Simulation summary

When Sc4CaSe5 [C2/m] is calculated with OFR2, the average DOS within approximately ±0.4 eV of the Fermi level is 0.485 states/eV per atom.
We ran DFT (r2SCAN) on NiCoIr2Al4 [C2/m] and found that its average DOS within approximately ±0.4 eV of the Fermi level is 0.308 states/eV per atom.
When a neutral native Ir interstitial in Ir6YGe3Si [P-6m2] (supercell of 33 atoms) is calculated with r2SCAN-L, the average DOS within approximately ±0.4 eV of the Fermi level is 0.377 states/eV per atom.
When S-site Sb (next to 3 Sn) in Sn3VS8 [R-3m] (1/16 substitution) is calculated with DFT (LDA), the average DOS within approximately ±0.4 eV of the Fermi level is 0.310 states/eV per atom, the net magnetic moment of the simulation cell (spin only) is 0.001 μ_B and the maximum local spin moment is 0.004 μ_B.
When a neutral Rh-on-Ge antisite in Al4RhYGe2 [R-3m] (supercell of 32 atoms) is calculated with rev-vdW-DF2, the average DOS within approximately ±0.4 eV of the Fermi level is 0.317 states/eV per atom.
We ran OFR2 on Ca4Co4BC3 [I4mm] and found that its average DOS within approximately ±0.4 eV of the Fermi level is 0.483 states/eV per atom.
When Hf substituting for Ta (next to 8 Ta) in Ta7Mo [Cmmm] (3.57% Hf) is calculated with mBEEF, the average DOS within approximately ±0.4 eV of the Fermi level is 1.216 states/eV per atom.
When GaZn15Ag8Mg8 [I-4m2] is calculated with DFT (LDA), the average DOS within approximately ±0.4 eV of the Fermi level is 0.279 states/eV per atom.
We ran DFT (PBEsol) on In-site Ag in blue gold (In2Au) (12.5% Ag doping) and found that its average DOS within approximately ±0.4 eV of the Fermi level is 0.370 states/eV per atom.
We ran hybrid DFT (HSE06) on neutral interstitial N in NiCo2HfSi5 [P3m1] (supercell of 36 atoms) and found that its average DOS within approximately ±0.4 eV of the Fermi level is 0.287 states/eV per atom.
When Co-site Au (next to 4 Co, 4 Pd and 4 Pt) in Pd2Pt3Co5 [P4/mmm] (10% Au doping) is calculated with r2SCAN+rVV10 (remark: doubtful: the cells may be in different spin or electronic states, so their differences needn't come from the stated change), the average DOS within approximately ±0.4 eV of the Fermi level is 0.759 states/eV per atom, the spin polarisation near the Fermi level is -61.89 % and the maximum local spin moment is 2.228 μ_B.
We ran hybrid DFT (HSE06) on Ni6PdFe [P-6m2] (remark: doubtful: the cells may be in different spin or electronic states, so their differences needn't come from the stated change) and found that its average DOS within approximately ±0.4 eV of the Fermi level is 0.431 states/eV per atom and its spin polarisation near the Fermi level is -54.68 %.
We ran mBEEF on L12 uranium trialuminide (remark: not the ground state) and found that its average DOS within approximately ±0.4 eV of the Fermi level is 1.416 states/eV per atom, its spin polarisation near the Fermi level is 59.58 % and its maximum local spin moment is 2.083 μ_B.
We ran DFT (r2SCAN) on a neutral vacant Si site in CuHf4Si [P4/mcc] (supercell of 24 atoms) and found that its average DOS within approximately ±0.4 eV of the Fermi level is 0.973 states/eV per atom.
We ran HSE03 on As-site P (9-fold site) in Rh6CaAs4 [P-6m2] (1/12 substitution) and found that its average DOS within approximately ±0.4 eV of the Fermi level is 0.370 states/eV per atom.
We ran DFT (r2SCAN) on a neutral Eu-on-Pt antisite in PtEuSi [P2_13] (supercell of 24 atoms) and found that its average DOS within approximately ±0.4 eV of the Fermi level is 1.685 states/eV per atom, its spin polarisation near the Fermi level is 81.85 %, its net magnetic moment of the simulation cell (spin only) is 63.56 μ_B and its maximum local spin moment is 6.915 μ_B.
We ran MS1 on NiCo5Mn2 [Cmmm] and found that its average DOS within approximately ±0.4 eV of the Fermi level is 0.932 states/eV per atom, its spin polarisation near the Fermi level is -3.53 % and its maximum local spin moment is 2.983 μ_B.
We ran HSE12 on Sn4AgPd2 [R-3m] and found that its average DOS within approximately ±0.4 eV of the Fermi level is 0.312 states/eV per atom.
We ran hybrid DFT (HSE06) on Mo substituting for Ir in Cr3Ir [Pm-3n] (1 in 8) and found that its average DOS within approximately ±0.4 eV of the Fermi level is 0.879 states/eV per atom.
We ran TM on Hf-site Nb in HfLaBa2O6 [C2/m] (1/4 substitution) and found that its average DOS within approximately ±0.4 eV of the Fermi level is 0.843 states/eV per atom.
When La-site Nb in anti-ThCr2Si2-type BiLa2O2 (1/10 substitution) is calculated with mBEEF, the average DOS within approximately ±0.4 eV of the Fermi level is 0.285 states/eV per atom.
When Cu5Pt3 [Cmmm] is calculated with r2SCAN+SOC, the average DOS within approximately ±0.4 eV of the Fermi level is 0.651 states/eV per atom.
When La-site Sr (6-fold site) in Al2La3 [P4/mbm] (1/18 substitution) is calculated with hybrid DFT (HSE06), the average DOS within approximately ±0.4 eV of the Fermi level is 0.902 states/eV per atom.
When W5Ta6Ti [Immm] is calculated with hybrid DFT (HSE06), the average DOS within approximately ±0.4 eV of the Fermi level is 0.689 states/eV per atom.
We ran HSE03 on Mo5NbTi2 [I4/mmm] and found that its average DOS within approximately ±0.4 eV of the Fermi level is 0.924 states/eV per atom.
We ran HISS on Co-site Mn in Al5Co [I4/mcm] (1/4 substitution) and found that its average DOS within approximately ±0.4 eV of the Fermi level is 0.262 states/eV per atom, its spin polarisation near the Fermi level is -15.12 %, its net magnetic moment of the simulation cell (spin only) is 2.441 μ_B and its maximum local spin moment is 2.923 μ_B.
When Ac4CoCl5 [C2/m] is calculated with MVS, the average DOS within approximately ±0.4 eV of the Fermi level is 0.370 states/eV per atom.
When O substituting for N (next to 2 Hf and 4 Ti) in HfTi7C2N2 [Pmm2] (1 in 6) is calculated with DFT (r2SCAN), the average DOS within approximately ±0.4 eV of the Fermi level is 0.522 states/eV per atom.
When a neutral Ni vacancy in Ni3Sb [Pm-3n] (32-atom cell) is calculated with r2SCAN+rVV10 (remark: doubtful: the average over energy may be far from the value at the Fermi level itself, and can even change the other way), the average DOS within approximately ±0.4 eV of the Fermi level is 1.044 states/eV per atom.
We ran HISS on a neutral native C interstitial in Ta2WTi2C5 [R3m] (supercell of 40 atoms) and found that its average DOS within approximately ±0.4 eV of the Fermi level is 0.164 states/eV per atom.
When Te-site S in InLa5Te4 [I4/m] (1/16 substitution) is calculated with DFT (PBEsol), the average DOS within approximately ±0.4 eV of the Fermi level is 0.559 states/eV per atom.
We ran hybrid DFT (HSE06) on FeNb3Zr2 [R-3m] and found that its average DOS within approximately ±0.4 eV of the Fermi level is 0.621 states/eV per atom, its isotropic shear modulus μ (Hill approximation) is 62.62 GPa, its E_Hill is 166.4 GPa, its elastic constant C11 is 248.3 GPa, its elastic constant C12 is 119.0 GPa and its elastic constant C13 is 118.2 GPa.